Calculated properties

## CuPd3 [Pm-3m, No. 221]
DFT (r2SCAN) results
atomic volume: 14.1 Å³/atom

## BiSbTe5 [Cm, No. 8]
SCAN0 results
remark: doubtful: it includes the strain energy of another functional's geometry
mixing energy relative to Sb2Te5 and Bi2Te5 in the C2/m structure: 1.677 meV/atom

## Al4PAs2Sb [P-42m]
DFT (PBEsol) results
direction-averaged hole mass mh (harmonic mean): 0.238 mₑ
modulus of rigidity (Hill average): 37.33 GPa
E_VRH: 95.01 GPa
elastic stiffness coefficient c11: 103.6 GPa
elastic stiffness coefficient c12: 52.45 GPa

## HfGaAl [P4/nmm]
MACE-MPA-0 (machine-learned potential) results
modulus of rigidity (Hill average): 61.96 GPa
E_VRH: 156.6 GPa
elastic stiffness coefficient c11: 188.0 GPa
elastic stiffness coefficient c12: 110.9 GPa
elastic stiffness coefficient c13: 45.84 GPa
elastic stiffness coefficient c33: 213.6 GPa

## Mo2S2SeTe [Cm, No. 8]
rVV10 results
remark: without LO-TO splitting
highest Γ-point phonon frequency: 402 cm⁻¹

## PbSnGe3Si3 [Pm, No. 6], -1% biaxial strain in the (001) plane
PET-OMAD-S (machine-learned potential) results
frequency of the lowest Γ-point optical mode (negative values denote imaginary frequencies): 38.15 cm⁻¹

## Y2PTe [R-3m, No. 166]
PET-MAD-S 1.6 (machine-learned potential) results
incompressibility: 60 GPa

## NbVHf2N4 [P3m1, No. 156], on the lattice of Hf2TaNbN4
r2SCAN+rVV10 results
density of states within about 0.2 eV of the Fermi energy: 0.330 states/eV per atom